* W (110), bare, reaction Hf(NMe2)4 → C8H23HfN4* + H* (by C-H scission; Hf(NMe2)4 = tetrakis(dimethylamido)hafnium) at a full inhibitor layer of butylsilane (bound by SiH3(nBu) → SiC4H11* + ½ H2; 4.7 per nm²), less one molecule per cell,, supercell area 1.48 nm², p_gas = 10 Pa: transition-state theory on r²SCAN+rVV10 (remark: not checked against measurements; the reference layer relaxed to a lower form; with estimated vibrations) log10 of the prefactor of the reaction from the adsorbed state in s⁻¹ at 250 °C 8.5
* amorphous InGaZnO4 surface with an OH density of 6.9 nm⁻², reaction HfCp(NMe2)3 → Hf(C5H5)(NMe2)2* + NMe2* (with further changes of bonds; HfCp(NMe2)3 = (cyclopentadienyl)tris(dimethylamido)hafnium), supercell area 1.16 nm², p_gas = 10 Pa: transition-state theory on r²SCAN+rVV10 (remark: this method missed its lab check on sticking probabilities; a lower path may exist; crowded by its periodic images; one patch of a glass that a learned potential made; the slab has a lower form; with estimated vibrations) log10 of the prefactor of the reaction from the adsorbed state in s⁻¹ at 250 °C 13.4, base-10 logarithm of the unimolecular rate constant from the adsorbed state in s⁻¹ at 250 °C 2.0
* amorphous Al2O3 with 7.2 OH per nm², reaction O-H* + MoCl5 → O-MoCl4* + HCl at a full inhibitor layer of benzoic acid (bound by PhCOOH + OH* → C7H5O2* + H2O; 4.5 per nm²), 1.11 nm² cell, gas at 10 Pa: transition-state theory on r²SCAN+rVV10 (remark: not checked against measurements; from a constrained structure, not a true saddle; one patch of a glass that a learned potential made; the slab has a lower form; with estimated vibrations) log10 of the prefactor of the reaction from the adsorbed state in s⁻¹ at 400 °C 10.3, base-10 logarithm of the unimolecular rate constant from the adsorbed state in s⁻¹ at 400 °C -23.8
* a-MoO3 with 4.1 OH/nm² (Mo native oxide model), reaction Hf(NMe2)4 → Hf(NMe2)3* + NMe2* (Hf(NMe2)4 = tetrakis(dimethylamido)hafnium) at a full inhibitor layer of pyridine (bound by pyridine → C5H4N* + H*; 2.0 per nm²), supercell area 1.46 nm², p_gas = 10 Pa: transition-state theory on r²SCAN+rVV10 (remark: not checked against measurements; a surface atom is drawn up, over an unknown barrier; from a constrained structure, not a true saddle; its electronic state is in doubt; one patch of a glass that a learned potential made; with estimated vibrations) log10 of the prefactor of the reaction from the adsorbed state in s⁻¹ at 250 °C 10.6, base-10 logarithm of the unimolecular rate constant from the adsorbed state in s⁻¹ at 250 °C 9.3
* Ru(0001), with a full layer of H in fcc hollows, reaction RuCp2 → Ru(C5H5)* + C5H5* (RuCp2 = bis(cyclopentadienyl)ruthenium), 1.01 nm² cell, gas at 10 Pa: transition-state theory on r²SCAN+rVV10 (remark: this method missed its lab check on sticking probabilities; another reaction may be faster; the saddle covers only part of the step; the saddle may be that of another motion; with estimated vibrations) log10 of the prefactor of the reaction from the adsorbed state in s⁻¹ at 250 °C 12.4, base-10 logarithm of the unimolecular rate constant from the adsorbed state in s⁻¹ at 250 °C -7.0
* bare Co(0001), reaction Ru(tmm)(CO)3 → Ru(tmm)(CO)2* + CO* (Ru(tmm)(CO)3 = tricarbonyl(trimethylenemethane)ruthenium) at a full inhibitor layer of ethanol (bound by EtOH → C2H5O* + ½ H2; 5.4 per nm²), less one molecule per cell,, 1.47 nm² cell, gas at 10 Pa: transition-state theory on r²SCAN+rVV10 (remark: not checked against measurements; from a constrained structure, not a true saddle; the reference layer relaxed to a lower form; the top may be a constrained point on the way into the layer; with estimated vibrations) log10 of the prefactor of the reaction from the adsorbed state in s⁻¹ at 250 °C 12.8, base-10 logarithm of the unimolecular rate constant from the adsorbed state in s⁻¹ at 250 °C 3.9
* bare TiN(100), reaction [C5H7O2]* + Ru(EtCp)(NC4H4) → EtCp* + [C5H7O2]Ru(NC4H4)* (Ru(EtCp)(NC4H4) = (ethylcyclopentadienyl)(pyrrolyl)ruthenium) at a full inhibitor layer of acetylacetone (enol) (bound by Hacac → C5H7O2* + ½ H2; 3.4 per nm²), 1.78 nm² cell, gas at 10 Pa: transition-state theory on r²SCAN+rVV10 (remark: not checked against measurements; from a constrained structure, not a true saddle; its electronic state is in doubt; with estimated vibrations) log10 of the prefactor of the reaction from the adsorbed state in s⁻¹ at 250 °C 13.1, base-10 logarithm of the unimolecular rate constant from the adsorbed state in s⁻¹ at 250 °C -51.7
* amorphous Si3N4, surface groups: 4.3 NH2/nm² + 4.3 NH/nm², reaction [C9H21NO3Si]H* + Hf(NMe2)4 → [C9H21NO3Si]Hf(NMe2)3* + HNMe2 (Hf(NMe2)4 = tetrakis(dimethylamido)hafnium) at a full inhibitor layer of (3-aminopropyl)triethoxysilane (bound by APTES → SiC9H22NO3* + H*; 1.7 per nm²), less one molecule per cell,, supercell area 1.16 nm², p_gas = 10 Pa: transition-state theory on r²SCAN+rVV10 (remark: not checked against measurements; its edge-sharing tetrahedra may be unusually reactive; one patch of a glass that a learned potential made; the slab has a lower form; with estimated vibrations) log10 of the prefactor of the reaction from the adsorbed state in s⁻¹ at 250 °C 13.1, base-10 logarithm of the unimolecular rate constant from the adsorbed state in s⁻¹ at 250 °C -2.3
* hexagonal-phase La2O3(0001) hydroxylated to 10.0 OH groups/nm², reaction Ru(EtCp)2 → Ru(EtCp)* + EtCp* (Ru(EtCp)2 = bis(ethylcyclopentadienyl)ruthenium), supercell area 1.20 nm², p_gas = 10 Pa: transition-state theory on r²SCAN+rVV10 (remark: this method missed its lab check on sticking probabilities; crowded by its periodic images; the saddle covers only part of the step; the slab has a lower form; the surface has many forms, and lower ones may exist; with estimated vibrations) log10 of the prefactor of the reaction from the adsorbed state in s⁻¹ at 250 °C 12.3, base-10 logarithm of the unimolecular rate constant from the adsorbed state in s⁻¹ at 250 °C -14.2
* wurtzite ZnO(0001) surface hydroxylated with 5.6 OH/nm² at bridging sites, reaction O-[C3H9Si]* + Hf(NMe2)4 → O-Hf(NMe2)3* + [C3H9Si]NMe2 (Hf(NMe2)4 = tetrakis(dimethylamido)hafnium) at a full inhibitor layer of (dimethylamino)trimethylsilane (bound by SiMe3(NMe2) + H* → SiC3H9* + C2H7N; 2.8 per nm²), less one molecule per cell,, supercell area 1.44 nm², p_gas = 10 Pa: transition-state theory on r²SCAN+rVV10 (remark: not checked against measurements; an unconfirmed saddle; the polar slab has an unscreened field; with estimated vibrations) log10 of the prefactor of the reaction from the adsorbed state in s⁻¹ at 250 °C 13.1, base-10 logarithm of the unimolecular rate constant from the adsorbed state in s⁻¹ at 250 °C -1.5
* aminated (001) surface of monoclinic HfO2 with bridging NH2 and OH densities of 3.8 and 3.8 nm⁻², respectively, reaction N-H* + MoCl5 → N-MoCl4* + HCl, supercell area 1.06 nm², p_gas = 10 Pa: transition-state theory on r²SCAN+rVV10 (remark: this method missed its lab check on sticking probabilities; other bonds change too; the adsorbed molecule has a nearly broken bond; the slab has a lower form; with estimated vibrations) log10 of the prefactor of the reaction from the adsorbed state in s⁻¹ at 250 °C 13.7, base-10 logarithm of the unimolecular rate constant from the adsorbed state in s⁻¹ at 250 °C 4.2
* disordered RuO2 layer on Ru(0001), with 3.8 OH per nm² (a model of ruthenium's native oxide), reaction Zr(NMe2)4 → C8H23N4Zr* + H* (by C-H scission; Zr(NMe2)4 = tetrakis(dimethylamido)zirconium), supercell area 1.57 nm², p_gas = 10 Pa: transition-state theory on r²SCAN+rVV10 (remark: this method missed its lab check on sticking probabilities; includes a change of the surface's moments; includes a rearrangement of the surface; its electronic state is in doubt; one patch of a glass that a learned potential made; with estimated vibrations) log10 of the prefactor of the reaction from the adsorbed state in s⁻¹ at 250 °C 12.8, base-10 logarithm of the unimolecular rate constant from the adsorbed state in s⁻¹ at 250 °C -0.7
* bare Mo(110), reaction C6H5S* + H2 → PhSH + H* at a full inhibitor layer of benzenethiol (bound by PhSH → C6H5S* + ½ H2; 2.0 per nm²), 1.54 nm² cell, gas at 10 Pa: transition-state theory on r²SCAN+rVV10 (remark: this method missed its lab check on layers' densities and losses; includes a rearrangement of the surface; the products lie above the transition state; the saddle covers only an earlier part of the step; the saddle may be that of another motion) log10 of the prefactor of the reaction from the adsorbed state in s⁻¹ at 250 °C 13.6
* Si(100)-(2×1) surface with one NH2 and one H per dimer and all NH2 groups aligned on one side of the row, reaction [C4H9S]* + Hf(NMe2)4 → NMe2* + [C4H9S]Hf(NMe2)3 (Hf(NMe2)4 = tetrakis(dimethylamido)hafnium) at a full inhibitor layer of butanethiol (bound by BuSH + NH2* → C4H9S* + NH3; 3.4 per nm²), less one molecule per cell,, supercell area 1.18 nm², p_gas = 10 Pa: transition-state theory on r²SCAN+rVV10 (remark: not checked against measurements; from a constrained structure, not a true saddle; with estimated vibrations) log10 of the prefactor of the reaction from the adsorbed state in s⁻¹ at 250 °C 8.6, base-10 logarithm of the unimolecular rate constant from the adsorbed state in s⁻¹ at 250 °C -0.3
* low-cristobalite SiO2(101) carrying 4.9 surface-bound Cl per nm², reaction MoOCl4 → MoOCl4* (with its Mo=O added across a bond of the surface's Si, which opens), supercell area 1.63 nm², p_gas = 10 Pa: transition-state theory on r²SCAN+rVV10 (remark: this method missed its lab check on sticking probabilities; with estimated vibrations) log10 of the prefactor of the reaction from the adsorbed state in s⁻¹ at 250 °C 11.4, base-10 logarithm of the unimolecular rate constant from the adsorbed state in s⁻¹ at 250 °C -9.8
* Cu (111), bare, reaction Ru(tmm)(CO)3 → Ru(CO)3* + tmm* (Ru(tmm)(CO)3 = tricarbonyl(trimethylenemethane)ruthenium) at a full inhibitor layer of p-toluidine (bound by toluidine → C7H8N* + ½ H2; 4.0 per nm²), supercell area 1.48 nm², p_gas = 10 Pa: transition-state theory on r²SCAN+rVV10 (remark: not checked against measurements; a surface atom is drawn up, over an unknown barrier; from a constrained structure, not a true saddle; its electronic state is in doubt; with estimated vibrations) log10 of the prefactor of the reaction from the adsorbed state in s⁻¹ at 250 °C 13.3, base-10 logarithm of the unimolecular rate constant from the adsorbed state in s⁻¹ at 250 °C -25.3
* clean c-TaN(100), distorted, reaction BuSH → SBu* + H* (by S-H scission, with the H going to the surface's N; BuSH = butanethiol), supercell area 1.54 nm², p_gas = 10 Pa: transition-state theory on r²SCAN+rVV10 (remark: this method missed its lab check on sticking probabilities; a structure isn't fully relaxed; the ideal slab's distortion is peculiar to this cell; with estimated vibrations) log10 of the prefactor of the reaction from the adsorbed state in s⁻¹ at 250 °C 12.6, base-10 logarithm of the unimolecular rate constant from the adsorbed state in s⁻¹ at 250 °C 10.3